Computed values

At the HSE06 on r²SCAN geometries level, a Zn atom (bonded to 4 O; 1.99 Å from the defect) at an O vacancy (charge +2; the missing O was bonded to 2 In, 1 Ga and 1 Zn; nearest metals Ga at 2.0 Å, Zn at 2.0 Å, In at 2.2 Å, In at 2.7 Å and In at 2.8 Å) in low-density non-crystalline InGaZnO4 (mass density 5.53 g/cm³) (remark: such values missed their lab check; a learned potential made the glass) shows a quadrupole coupling C_Q of ⁶⁷Zn of 22.6 MHz.